DFT results

Calculations on substitutional Re on the Ge site (Re_Ge) in alpha-GeTe (space group R3m, No. 160) with DD-RSH-CAM yield a nearest-neighbour Re–Te distance, charge state +2 of 2.74 Å, a Δr(Re) from the lattice site, q = +2 of 0.33 Å, a nearest-neighbour Re–Te distance, charge state +1 of 2.71 Å, a Δr(Re) from the lattice site, q = +1 of 0.27 Å, a nearest-neighbour Re–Te distance, charge state 0 of 2.65 Å and a Δr(Re) from the lattice site, q = 0 of 0.22 Å.
With r2SCAN+rVV10, we obtain for Re on Zn's site in ZnTe (space group F-43m) a nearest-neighbour Re–Te distance, charge state +1 of 2.60 Å, a Δr(Re) from the lattice site, q = +1 of 0.05 Å, a nearest-neighbour Re–Te distance, charge state 0 of 2.59 Å and a Δr(Re) from the lattice site, q = 0 of 0.11 Å.